Computed values

| formula | space group | case | method | remark | result |
|---|---|---|---|---|---|
| ThSi2-type yttrium disilicide | - | - | SCAN+rVV10 | - | DOS within ~0.4 eV of E_F 0.379 states/eV per atom |
| monoclinic Ti2ZrMoSe8 | C2/m | - | rVV10 | - | DOS within ~0.4 eV of E_F 0.473 states/eV per atom; Voigt–Reuss–Hill shear modulus 21.94 GPa; aggregate Young's modulus Y (VRH) 54.57 GPa; largest on-site spin moment 1.157 Bohr magnetons; Hill-averaged Poisson ratio 0.243 |
| NiAs-type titanium monosulfide | - | substitutional vanadium impurity at the Ti site, substitution level 1/18 | HSE06 | - | DOS within ~0.4 eV of E_F 0.392 states/eV per atom |
| Ni2AlP | P21/c | - | PBEsol | - | DOS within ~0.4 eV of E_F 0.326 states/eV per atom; Voigt–Reuss–Hill shear modulus 74.19 GPa; aggregate Young's modulus Y (VRH) 193.8 GPa; Hill-averaged Poisson ratio 0.306; speed of sound (longitudinal, polycrystalline) 6.646 km/s; v_t (polycrystal) 3.511 km/s |
| orthorhombic Pd5CuSn2 | Pbam | neutral missing Cu atom (VCu), supercell of 32 atoms | r2SCAN | - | DOS within ~0.4 eV of E_F 0.329 states/eV per atom |
| hexagonal PdAuO2 | P63/mmc | neutral Pd-on-Au antisite (PdAu), supercell of 32 atoms | r2SCAN | - | DOS within ~0.4 eV of E_F 0.556 states/eV per atom |
| PtPd4Cu3 | Pmma | - | r²SCAN+SOC | - | DOS within ~0.4 eV of E_F 0.830 states/eV per atom |
| tetragonal La2Zn3AlGe4 | P-4m2 | substitutional Cd impurity at the Zn site (CdZn) (5-fold site), dopant: Cd, 8.33% | PBEsol | - | DOS within ~0.4 eV of E_F 0.392 states/eV per atom |
| tetragonal Nb2Pd9Bi | P4/mmm | - | vdW-DF-cx | - | DOS within ~0.4 eV of E_F 0.751 states/eV per atom |
| hexagonal NbMo3Se8 | P-6m2 | neutral missing Se atom (VSe) (site 4 of 4), supercell of 36 atoms | rev-vdW-DF2 | - | DOS within ~0.4 eV of E_F 0.302 states/eV per atom |
| orthorhombic Ba2CuO2ClBr | Fmm2 | - | r2SCAN | - | DOS within ~0.4 eV of E_F 0.144 states/eV per atom |
| hexagonal Sc3Zr3MnSb2 | P-62m | substitutional Re impurity at the Mn site (ReMn), dopant: Re, 25% | r²SCAN+rVV10 | - | DOS within ~0.4 eV of E_F 0.839 states/eV per atom; DOS spin polarization near E_F 25.36 %; total spin magnetic moment of the cell 8.249 Bohr magnetons; largest on-site spin moment 3.178 Bohr magnetons |
| tetragonal MnAuZn6 | P4/mmm | substitutional Ag impurity at the Zn site (AgZn) (next to 4 Mn and 8 Zn), dopant: Ag, 16.7% | PBEsol | - | DOS within ~0.4 eV of E_F 0.367 states/eV per atom; DOS spin polarization near E_F -26.88 %; total spin magnetic moment of the cell 3.259 Bohr magnetons; largest on-site spin moment 3.340 Bohr magnetons |
| cubic Mo7Ni | Im-3m | neutral missing Mo atom (VMo) (next to 8 Mo), supercell of 32 atoms | TM | doubtful: the average over energy may be far from the value at the Fermi level itself, and can even change the other way | DOS within ~0.4 eV of E_F 0.954 states/eV per atom |
| Ca4GaSb | P4/mmm | neutral Sb vacancy, 24-atom cell | HSE06 | - | DOS within ~0.4 eV of E_F 0.283 states/eV per atom |
| triclinic Ti2Al5 | P-1 | - | HSE06 | - | DOS within ~0.4 eV of E_F 0.413 states/eV per atom |
| monoclinic AuAg3 | C2/m | neutral missing Ag atom (VAg) (next to 8 Ag and 4 Au), supercell of 36 atoms | r2SCAN | - | DOS within ~0.4 eV of E_F 0.259 states/eV per atom |
| CrHfCN | P3m1 | neutral Hf vacancy (next to 3 C and 3 N), 48-atom cell | r2SCAN | doubtful | DOS within ~0.4 eV of E_F 0.246 states/eV per atom; DOS spin polarization near E_F 70.91 %; total spin magnetic moment of the cell 29.75 Bohr magnetons |
| Ca2Cu3Ge | P63/mmc | neutral Ge vacancy, 36-atom cell | HSE06 | - | DOS within ~0.4 eV of E_F 0.338 states/eV per atom |
| tetragonal Ti4Pd5Zn | P4/mmm | - | WC | - | DOS within ~0.4 eV of E_F 1.031 states/eV per atom |
| monoclinic ordered ZrIrSi0.75Ge0.25 | Pm | - | r²SCAN+rVV10 | - | DOS within ~0.4 eV of E_F 0.504 states/eV per atom; E_mix (ref. ZrIrGe and ZrIrSi, both Pnma) -2.065 meV/atom |
| trigonal ordered Hf0.2Zr0.8Se1.4Te0.6 | P3m1 | substitutional Br impurity at the Se site (BrSe) (site 7 of 7), substitution level 1/21 | r2SCAN | - | DOS within ~0.4 eV of E_F 0.268 states/eV per atom |
| Ta2Mo2S5Se3 | P3m1 | Nb substituting for Ta (next to 3 S and 3 Se), 1 in 6 | HSE06+D3(BJ) | - | DOS within ~0.4 eV of E_F 0.307 states/eV per atom |
| Zn2VO4 | Imma | Li substituting for Zn (4-fold site), 1 in 8 | PBEsol | doubtful: the moment doesn't fit the electron count, so bands are partly filled on this k-mesh | DOS within ~0.4 eV of E_F 0.322 states/eV per atom; DOS spin polarization near E_F 41.33 %; total spin magnetic moment of the cell 2.36 Bohr magnetons; largest on-site spin moment 0.619 Bohr magnetons |
| AgCu2I4 | I-4 | Te substituting for I, 1 in 20 | HSE06 | - | DOS within ~0.4 eV of E_F 0.600 states/eV per atom |
| L12 FePt3 | - | substitutional As impurity at the Pt site (AsPt), substitution level 1/24 | r²SCAN+rVV10 | not the ground state | DOS within ~0.4 eV of E_F 0.783 states/eV per atom; DOS spin polarization near E_F -45.33 %; total spin magnetic moment of the cell 37.6 Bohr magnetons; largest on-site spin moment 3.608 Bohr magnetons |
| tetragonal TiAl2 | I41/amd | substitutional Pd impurity at the Ti site (PdTi), substitution level 1/8 | r2SCAN | - | DOS within ~0.4 eV of E_F 0.430 states/eV per atom |
| tetragonal nickel aluminate | I41/amd | substitutional Rh impurity at the Al site (RhAl), substitution level 1/8 | N12 | - | DOS within ~0.4 eV of E_F 0.291 states/eV per atom; DOS spin polarization near E_F -93.89 %; total spin magnetic moment of the cell 7.999 Bohr magnetons; largest on-site spin moment 1.515 Bohr magnetons |
| L21 HfNi2Al | - | - | r²SCAN+SOC | - | DOS within ~0.4 eV of E_F 0.640 states/eV per atom |
| cubic Sr4SbTe3 | Pm-3m | substitutional Pb impurity at the Sb site (PbSb), substitution level 1/4 | r²SCAN+rVV10 | - | DOS within ~0.4 eV of E_F 0.457 states/eV per atom |
| monoclinic BaSbAs2 | C2/m | - | PBEsol+D3(BJ) | - | DOS within ~0.4 eV of E_F 0.163 states/eV per atom |
| cubic WMnFeAl | F-43m | neutral Mn-on-W antisite (MnW), supercell of 32 atoms | BEEF-vdW | - | DOS within ~0.4 eV of E_F 0.650 states/eV per atom; DOS spin polarization near E_F 17.55 %; total spin magnetic moment of the cell 1.489 Bohr magnetons; largest on-site spin moment 2.593 Bohr magnetons |